First-principles data

With DFT-r2SCAN, we obtain for Y3RhPt2GaSn2 (No. 38) a states at Fermi level with spin-orbit coupling of 0.48 per eV per atom.